clean Ru(0001) surface versus an a-SiO2 surface with 4.1 OH groups per nm², initial uptake of (1-ethyl-1,4-cyclohexadiene)(ethylbenzene)ruthenium after the inhibitor acetylacetone (enol) (100 Pa; a layer with a one-molecule gap in each cell wherever it stays), precursor at 10 Pa
functional: transition-state theory on optB88-vdW//r²SCAN+rVV10 (no better than guessing on published processes)
remark: r2SCAN+rVV10 missed its lab check on sticking probabilities; first steps on ideal surfaces, not a film's selectivity; one patch of a glass that a learned potential made; the reference surface relaxed to a lower form; the slab has a lower form; this approach missed its lab check on selectivity; uptake on Ru(0001) is rough; uptake on SiO2 is rough
log10 of the uptake rate on Ru(0001) over that on SiO2 (150 °C): -14.7